Calculated properties

Compound, Space group, Case, Functional, Result
Cu4Sr2AsSb3, "P-4m2, tetragonal", "neutral As-on-Sb antisite (As_Sb) (4-fold site), 30-atom supercell", HSE06, electronic density of states near the Fermi level (within about 0.4 eV) 0.263 states/eV per atom
Ga2CuSc, "P4/mmm, tetragonal", "Ti incorporated on the Sc sublattice (Ti_Sc), 1 out of 8", r2SCAN, ΔE_sub 0.18 eV